Within DFT-PBEsol, LiMgGa (space group P3m1) is found to have an E_form of -0.20 eV atom⁻¹.

Within phonons alone in PBEsol, at 300 K, YCu2Si2 (space group I4/mmm) is found to have an electron mean free path at 300 K of 18.0 nm.